rhombohedral Co3NiAl4 (space group R3, no. 146); rSCAN (remark: doubtful: it includes the strain energy of another functional's geometry); formation enthalpy -0.42 eV/atom
hexagonal InGaS2 (space group P6_3mc, no. 186); PBE+D3(BJ); formation enthalpy -0.62 eV/atom
hexagonal Pt4Pb3Si3 (space group P-6m2, no. 187); r2SCAN+rVV10 (remark: doubtful: it includes the strain energy of another functional's geometry); formation enthalpy -0.22 eV/atom
tetragonal LaYAl2O6 (space group P4/mmm, no. 123); r2SCAN meta-GGA; formation enthalpy -3.57 eV/atom